The (010) surface of orthorhombic Hg$_{2}$ZnSTe$_{2}$ (space group Imm2) (t$_{film}$ = 8.8 Å) was studied in PBEsol, where its electron affinity equals 4.4 eV. Within r2SCAN, the (11-20) surface of rhombohedral AlBAsSb (space group R3m) (t$_{film}$ = 3.9 Å) is found to have an electron affinity of 4.0 eV.